- substitutional fluorine impurity (F_O) in amorphous InGaZnO<sub>4</sub> prepared by melt quenching at 3 K/ps, O site, original bond lengths 1.87 Å (Ga), 2.06 Å (Zn), 2.12 Å (In): HISS (remark: a learned potential made the glass; not checked against measurements; one site in one model; includes a lasting rearrangement of the glass) ΔE for filling V_O with ½F<sub>2</sub> (q = 0 → +1, E<sub>F</sub> = E<sub>CBM</sub>, negative if favorable) -4.63 eV, ΔE for filling V_O with ½F<sub>2</sub> (q = +2 → +1, E<sub>F</sub> = E<sub>CBM</sub>, negative if favorable) -5.46 eV